Calculated properties

formula & symmetry & case & functional & remark & result \\
\hline
YGaAl₆N₈ & P4̄2m & neutral aluminum vacancy (V_Al) (site 2 of 3), cell size N_atoms = 32 & PBEsol+SOC & - & calculated largest Eg near the Fermi energy 1.914 eV; calculated gap between the highest occupied and lowest unoccupied levels 0.000 eV \\
Ba2Pb2TaNb3O12 & I4mm & - & DFT-PBEsol & - & ΔEf -2.57 eV/atom \\
TlGeF₂Br & P2₁/m & atomically thin sheet, layer count 3 & rVV10 & doubtful: the cell may not be fully relaxed & calculated Eg (direct) 2.542 eV \\
Ti₃Ta₂NbRu₆ & Fmm2 & hafnium dopant on a titanium site (Hf_Ti) (site 3 of 3), 1-in-6 replacement & DFT-HSE06 & - & density of states within about 0.4 eV of the Fermi energy 0.702 states/eV per atom \\